Calculated properties

[DFT (PBEsol)] SnAu in P6₃/mmc, hexagonal, NiAs-type structure, in tension along [0001], other stresses relaxed: tensile stress (true) at 10% extension = 4.31 GPa
[DFT (r2SCAN)] Al₃Ir in P6₃/mmc, hexagonal, Na3As-type structure, in tension along [2-1-10], other stresses relaxed (remark: past the first instability in r2SCAN): tensile stress (true) at 5% extension = 7.92 GPa, tensile stress (true) at 7.5% extension = 12.2 GPa, tensile stress (true) at 10% extension = 15.9 GPa, tensile stress (true) at 12.5% extension = 18.9 GPa, tensile stress (true) at 15% extension = 21.1 GPa, tensile stress (true) at 17.5% extension = 22.3 GPa
[DFT (r2SCAN)] aluminum nitride (AlN) in F-43m, cubic, in tension along [100], other stresses relaxed (remark: past the first instability in r2SCAN): tensile stress (true) at 22.5% extension = 63.9 GPa, tensile stress (true) at 25% extension = 70.7 GPa, tensile stress (true) at 27.5% extension = 76.9 GPa, tensile stress (true) at 30% extension = 82.4 GPa, tensile stress (true) at 32.5% extension = 87.2 GPa, tensile stress (true) at 35% extension = 91.1 GPa
[DFT (PBEsol)] Ru in P63/mmc, ordered alloy with Ga on 1 of 16 Ru sites, neutral Ru15Ga cell of symmetry P-6m2, in tension along [0001], other stresses relaxed: tensile stress (true) at 15% extension = 34.1 GPa, tensile stress (true) at 17.5% extension = 32.5 GPa